{"formula": "MoTaN₂", "sg": "P6₃/mmc", "xc": "r²SCAN", "G [GPa]": 259.5, "Young modulus [GPa]": 628}
{"formula": "Bi₂PtK₂", "sg": "Cmcm", "xc": "r²SCAN+rVV10", "G [GPa]": 10, "Young modulus [GPa]": 25}
{"formula": "AuLa₂LiO₆", "sg": "P2₁/c", "xc": "r²SCAN", "G [GPa]": 53, "Young modulus [GPa]": 136}
{"formula": "Ga₂K", "sg": "Imma", "xc": "r²SCAN", "G [GPa]": 16, "Young modulus [GPa]": 40}
{"formula": "Au₄NdSb₁₂", "sg": "Im3̄", "xc": "r²SCAN", "G [GPa]": 9, "Young modulus [GPa]": 25}
{"formula": "ordered K₀.₅Na₀.₅AuO₂", "sg": "C2/m", "xc": "r²SCAN+rVV10", "G [GPa]": 24, "Young modulus [GPa]": 63}
{"formula": "ordered KW₁.₅Mo₁.₅Te₃", "sg": "Pm", "xc": "r²SCAN+rVV10", "G [GPa]": 23, "Young modulus [GPa]": 57}
{"formula": "Os₃PrB₂", "sg": "P6/mmm", "xc": "PBE", "G [GPa]": 120, "Young modulus [GPa]": 311}
{"formula": "NaMoReO6", "sg": "F-43m", "xc": "PBE", "G [GPa]": 113, "Young modulus [GPa]": 289}
{"formula": "LiBO₂ (lithium metaborate)", "sg": "P4₁2₁2", "xc": "r²SCAN", "G [GPa]": 115.5, "Young modulus [GPa]": 281}
{"formula": "CaRh2P2", "sg": "I4/mmm", "xc": "r²SCAN", "G [GPa]": 78, "Young modulus [GPa]": 199}
{"formula": "ScCu₅Se₄", "sg": "I4̄", "xc": "r²SCAN+rVV10", "G [GPa]": 25, "Young modulus [GPa]": 66}
{"formula": "TaTl₂KTe₄", "sg": "I4̄2m", "xc": "r²SCAN+rVV10", "G [GPa]": 7, "Young modulus [GPa]": 19}
{"formula": "MnCr₅B₄", "sg": "P4/m", "case": "non-spin-polarized", "xc": "PBE", "G [GPa]": 200, "Young modulus [GPa]": 493}
{"formula": "Sn₂InSc", "sg": "P4/mmm", "xc": "r²SCAN", "G [GPa]": 18, "Young modulus [GPa]": 49}
{"formula": "Ta₂KO₄Cl₂F", "sg": "I4/mmm", "xc": "r²SCAN+rVV10", "G [GPa]": 38.1, "Young modulus [GPa]": 93.3}